Calculated properties

Crystal & System & Theory & Result \\
\hline
one silver atom on an unsupported 1H-phase MoS$_2$ monolayer with one sulfur vacancy on the upper side & where it lands from below & r2SCAN+rVV10 & Bader charge of Ag 0.56 e; Hirshfeld moment of Ag 0.00 μB; net spin moment 1 μB; shortest Ag-S distance 2.60 Å \\
single silver adatom on a suspended pristine graphene membrane & where it lands & r2SCAN+rVV10 & Bader charge of Ag 0.01 e; Hirshfeld moment of Ag 0.86 μB; net spin moment 1 μB; shortest Ag-C distance 2.75 Å \\